Simulation summary

Within DFT-r2SCAN, monoclinic Ba2GeSb2 (No. 14) is found to have an electronic permittivity by r2SCAN of 11.64.
Within DFT-r2SCAN, monoclinic Mg2HgSe3 (No. 9) is found to have an electronic permittivity by r2SCAN of 5.62.
Within DFT-r2SCAN, orthorhombic PbGaO(BO3) (No. 62) is found to have an electronic permittivity by r2SCAN of 4.05.
ScGa3N4 (Cm) was studied in DFT-r2SCAN, where its electronic permittivity by r2SCAN equals 5.78.
Within DFT-r2SCAN, orthorhombic SnSbSe2Cl (No. 62) is found to have an electronic permittivity by r2SCAN of 8.13.
Within DFT-r2SCAN, Ga2TeSe2 (Cc) is found to have an electronic permittivity by r2SCAN of 8.80.
Within DFT-r2SCAN, Zn2SnGeN4 (Pmn21) is found to have an electronic permittivity by r2SCAN of 6.29.
Within DFT-r2SCAN, orthorhombic BaGeN2 (No. 61) is found to have an electronic permittivity by r2SCAN of 5.85.
Within DFT-r2SCAN, orthorhombic CaY2S4 (No. 62) is found to have an electronic permittivity by r2SCAN of 5.63.
Within DFT-r2SCAN, trigonal ordered Mg0.8Zn0.2Se (No. 156) is found to have an electronic permittivity by r2SCAN of 4.63.
Within DFT-r2SCAN, tetragonal AgHg2AlSe4 (No. 121) is found to have an electronic permittivity by r2SCAN of 9.06.
Within DFT-r2SCAN, luzonite Ga0.75Al0.25As (No. 215) is found to have an electronic permittivity by r2SCAN of 10.59.
Within DFT-r2SCAN, Mg2HgCdS4 (I-42m) is found to have an electronic permittivity by r2SCAN of 5.02.
Within DFT-r2SCAN, AgZn2GaS4 (I-4) is found to have an electronic permittivity by r2SCAN of 5.87.
Within DFT-r2SCAN, orthorhombic ZnInAlO4 (No. 63) is found to have an electronic permittivity by r2SCAN of 3.68.
orthorhombic CuGePS (No. 29) was studied in DFT-r2SCAN, where its electronic permittivity by r2SCAN equals 11.73.
Measurements on BaSnO3 (Pm-3m) find an electronic permittivity of 3.39 (cubic perovskite, single crystal, melt-grown, ellipsometry). cubic barium metastannate was studied in DFT-r2SCAN, where its electronic permittivity by r2SCAN equals 4.35.
MgSb2O6 (P42/mnm) was studied in DFT-r2SCAN, where its electronic permittivity by r2SCAN equals 3.82.
orthorhombic InAsTe (No. 62) was studied in DFT-r2SCAN, where its electronic permittivity by r2SCAN equals 12.50.
Within DFT-r2SCAN, orthorhombic AlCl3 (aluminium trichloride) (No. 63) is found to have an electronic permittivity by r2SCAN of 3.03.
monoclinic LuYO2(O2) (No. 8) was studied in DFT-r2SCAN, where its electronic permittivity by r2SCAN equals 3.92.
GaAlSb2 (R3m) was studied in DFT-r2SCAN, where its electronic permittivity by r2SCAN equals 12.51.
Within DFT-r2SCAN, orthorhombic TiSnO4 (No. 65) is found to have an electronic permittivity by r2SCAN of 5.24.
rhombohedral In4SnSe8 (No. 160) was studied in DFT-r2SCAN, where its electronic permittivity by r2SCAN equals 8.85.
Within DFT-r2SCAN, tetragonal MgCdZn2S4 (No. 121) is found to have an electronic permittivity by r2SCAN of 4.97.
triclinic In3Al8BP12 (No. 1) was studied in DFT-r2SCAN, where its electronic permittivity by r2SCAN equals 8.22.
Within DFT-r2SCAN, orthorhombic Cd2ZnTe2Se (No. 36) is found to have an electronic permittivity by r2SCAN of 7.18.
Within DFT-r2SCAN, Zn3WN4 (Pmn21) is found to have an electronic permittivity by r2SCAN of 6.26.
Within DFT-r2SCAN, Nb2Se9 (P-1) is found to have an electronic permittivity by r2SCAN of 8.49.
Within DFT-r2SCAN, CuScS2 (Pnma) is found to have an electronic permittivity by r2SCAN of 8.89.
Within DFT-r2SCAN, Cd2Ge2As3P (C2) is found to have an electronic permittivity by r2SCAN of 13.54.
inverse spinel magnesium indate (No. 74) was studied in DFT-r2SCAN, where its electronic permittivity by r2SCAN equals 3.99.